DFT results

O5PoSrZn (space group No. 15) | HSE06 | calculated smallest direct band-gap energy E_g,dir: 2.08 eV | calculated band gap with SOC: 2.08 eV | calculated direct band gap with SOC: 2.12 eV
GaLa2Si2 (space group No. 12) | r2SCAN | unscreened Drude plasma energy: 2.39 eV | lowest principal unscreened plasma frequency: 2.20 eV | energy of the lowest-lying plasmon: 13.39 eV | solar absorptivity of the opaque material: 48 % | visible light transmittance of a 10 nm film: 27 % | width of the energy range where the principal components of Re ε differ in sign: 0.00 eV
AgSbYb (space group No. 62) | r2SCAN | Yb-5d N(E_F) per eV per Yb atom: 0.087 | Yb-4f N(E_F) per eV per Yb atom: 0.75 | Ag-4d N(E_F) per eV per Ag atom: 0.009 | Sb-5s N(E_F) per eV per Sb atom: 0.003 | Sb-5p N(E_F) per eV per Sb atom: 0.046
AlAs2LiNa2 (space group No. 72) | r2SCAN | energy separation between the two highest valence bands: 0.00 eV
ordered Cs0.5K0.5CaAs (space group No. 99) | r2SCAN+rVV10 | atomic volume: 34.7 Å³/atom
Al3Hf3IrPd2 (space group No. 189) | r2SCAN | real part of the dielectric function at 633 nm: 1.5 | absorptive part ε_2 of the complex permittivity for 633 nm light: 27
CdZnSe2 (space group Pmn21) | r2SCAN+rVV10 | conduction-band effective mass along c: 0.11 m₀ | conduction-band effective mass along a: 0.12 m₀ | m_e*[010]: 0.13 m₀
Se3Ti2 (space group No. 148) | HSE06 | hole effective mass along the heaviest direction: 0.95 m₀ | valence band DOS mass: 1.7 m₀ | valence-band effective DOS at 300 K: 5.8e+19 cm^-3